| Formula | Symmetry | Case | Functional | Remark | Result |
|---|---|---|---|---|---|
| Sc₅InN₆ | C2/m | S-on-N substitution (next to 1 In and 5 Sc), substituted fraction x = 1/12 | DFT-LDA | doubtful: it includes the strain energy of another functional's geometry | energy of substitution 1.4 eV |
| CoIrCl₆ | - | Mo-on-Ir substitution in a sheet, substituted fraction x = 1/4 | DFT (PBE) | - | electron affinity (EA) 5.4 eV |
| beta-HfNI | - | Y-on-Hf substitution, substituted fraction x = 1/8 | r²SCAN+rVV10 | doubtful: it includes the strain energy of another functional's geometry | energy of substitution 0.5 eV |
| CoTi | Pm3̄m | (110)-oriented surface, t_film = 4.2 Å | DFT (PBEsol) | doubtful | mean density of states in a window of roughly ±0.2 eV centred on E_F 0.899 states/eV per atom |